Computed values

* monoclinic Sc5GeS5 in C2/m, (100) face, 11.0 Å thick layer: r²SCAN+D3(BJ)-ATM E_surf 1.74 J/m2
* tetragonal Y4RuCu3 in P4/mmm, (110) face, 9.6 Å thick layer: LDA (remark: doubtful: it includes the strain energy of another functional's geometry) E_surf 1.52 J/m2
* orthorhombic SnHg3Se4 in Pmn2_1, (010) face, 15.0 Å thick layer: HSE06 E_surf 0.05 J/m2
* rhombohedral ordered LiMg0.5Zn0.5N in R3m, (11-20) face, 5.2 Å thick layer: SCAN+rVV10 (remark: doubtful: it includes the strain energy of another functional's geometry) E_surf 1.54 J/m2
* rhombohedral CoCu2Al in R3m, (11-20) face, 7.8 Å thick layer: PET-OMat-S (machine-learned potential) E_surf 1.54 J/m2
* orthorhombic Ag2Cu7 in Immm, (110) face, 8.4 Å thick layer: r²SCAN+SOC (remark: doubtful: it includes the strain energy of another functional's geometry) E_surf 1.33 J/m2
* tetragonal MnAgZn in P4/nmm, (110) face, 3.9 Å thick layer: r²SCAN+rVV10 E_surf 1.85 J/m2
* CaRuO3 in R-3c, (11-20) surface, 11.0 Å film: PBEsol E_surf 1.23 J/m2